Simulation summary

formula & symmetry & system & theory & result \\
\hline
BaY2Te4 & I-42d & - & r²SCAN+rVV10 & ΔH$_{f}$ -1.74 eV atom⁻¹ \\
CuPS$_{2}$ & C2/c & - & r²SCAN+rVV10 & D$_{calc}$ 3.52 g/cm3; ΔE vs. competing phases 7 meV atom⁻¹; atomization energy per atom 3.76 eV atom⁻¹ \\
RuAl6 & Cmcm & (111) surface & RPBE & RPBE ΔE$_{ads}$(*H) -0.30 eV; RPBE ΔE$_{ads}$(*S) -1.89 eV; RPBE adsorption energy difference E$_{ads}$(H) − E$_{ads}$(S) 1.59 eV \\
CaFe$_{2}$AsN & Cmcm & - & r²SCAN & ΔH$_{f}$ -0.68 eV atom⁻¹ \\
Ge$_{2}$WN$_{4}$ & P6$_{3}$/mmc & - & r²SCAN & magnetic moment 0.00 μB per atom \\
Er5Pd2Cu2 & I4/mmm & - & r²SCAN & D$_{calc}$ 10.09 g/cm3; ΔE vs. competing phases 35 meV atom⁻¹; total DOS at the Fermi energy 0.69 per eV per atom \\
MgTa$_{2}$N$_{3}$ & P6$_{3}$/mcm & - & r²SCAN & V/N 10.2 Å3/atom \\
Ba3ScBi3 & Cmce & - & r²SCAN+rVV10 & ΔH$_{f}$ -1.11 eV atom⁻¹ \\
InGe$_{3}$O$_{3}$N$_{3}$ & P$\bar{3}$1m & - & HSE & V/N 12.7 Å3/atom \\
Ta$_{5}$NbIr$_{4}$Pt$_{2}$Al$_{4}$Sb$_{2}$ & C2 & neutral platinum-site vacancy & r²SCAN & vacancy-induced change in total magnetic moment 0.00 μB \\
Cd6Te5S & Cm & - & r²SCAN+rVV10 & compression modulus 45 GPa \\
CrTiN$_{2}$ & R$\bar{3}$m & - & r²SCAN & compression modulus 280 GPa \\
ZnBe$_{3}$Te$_{4}$ & P$\bar{4}$m2 & - & r²SCAN & modulus of rigidity (G) 37 GPa; modulus of elasticity 91 GPa \\
NiRh$_{3}$O$_{8}$ & Pmmm & - & r²SCAN & site magnetic moment (max.) 0.74 μB; μ_0M_s 0.00 T; Fermi-level spin polarization magnitude 0.00 %; energy change from FM to the most stable non-FM ordering -10 meV per magnetic atom \\
TiIr7 & Fm-3m & (110) surface & r²SCAN & work function Φ 4.81 eV \\
Lu$_{3}$O$_{3}$(OH)Se(0001) & R$\bar{3}$m & - & r²SCAN+rVV10 & semilocal IP 2.24 eV; CBM depth below vacuum (semi-local functional) 0.11 eV \\